formula & symmetry & case & functional & result \\
\hline
Ag$_3$Sn & Fm$\bar{3}$m, no. 225 & - & PBEsol & DOS near E$_F$ (about ±0.2 eV) 0.217 states/eV per atom; average band velocity magnitude at E$_F$ 11.79 10⁵ m/s \\
Ca$_2$Mg$_2$HfScGe$_4$ & Amm2, no. 38 & biaxially strained by -0.8% in the (001) plane & PBE & DOS near E$_F$ (about ±0.2 eV) 0.355 states/eV per atom \\